crystal  symmetry  theory  remark  net magnetization [μB/atom]
trigonal sodium lithium indium germanide (NaLiInGe)  #164  r2SCAN  -  0.00
trigonal Rb-Ag-Sn-Bi compound RbAgSnBi2  #164  r2SCAN  -  0.00
tetragonal niobium cobalt carbide (Nb3CoC3)  #123  r2SCAN  -  0.16
trigonal yttrium magnesium phosphide (Y2Mg3P4)  #156  r²SCAN+rVV10  -  0.00
hexagonal Y3CuAs2O2  #186  r²SCAN+rVV10  -  0.00
monoclinic indium molybdenum oxide (In2MoO6)  #15  r2SCAN  -  0.00
tetragonal titanium manganese hydride (Ti3Mn2H2)  #139  PBEsol  the magnetic order is undecided  0.09
orthorhombic Fe-Ni-Zn compound Fe2Ni3Zn  #65  r2SCAN  -  1.34
orthorhombic scandium gallium titanium oxide (Sc2GaTiO6)  #33  r²SCAN+U  the magnetic order is undecided  0.10
tetragonal LiBaCuGeSe4  #82  r²SCAN+rVV10  -  0.00
triclinic Mg2V2(PO4)2(OH)F  #2  r²SCAN+U  -  0.00
Cs7KTl4Mn4Br8Cl16  C2  r²SCAN+rVV10  -  0.00
Ga2SiTe  I-42d  r²SCAN+rVV10  -  0.00
tetragonal ordered ZnTe0.75Se0.25  #121  r2SCAN  -  0.00
trigonal Ti-Tl compound TiTl2  #164  optB86b-vdW  the magnetic order is undecided  0.29
cubic Li-Rh-Ga compound LiRh2Ga  #225  PBEsol  -  0.00
orthorhombic cobalt ruthenium oxide (CoRuO3)  #31  r²SCAN+U  the magnetic order is undecided  0.00
CrOsO4  P21/c  r²SCANh  -  0.00
BaCo2RuO5  P63mc  r²SCAN+U  -  0.00
CoPd2Te2  P321  r2SCAN  -  0.00
TiNbFe2  Fm-3m  PBEsol  -  0.21
CsCe(CO3)2  C2/c  r²SCAN+rVV10  the magnetic order is undecided  0.10
monoclinic palladium gallium selenide (PdGa2Se4)  #14  r²SCAN+rVV10  -  0.00
L12 Ti3Al  -  r2SCAN  -  0.00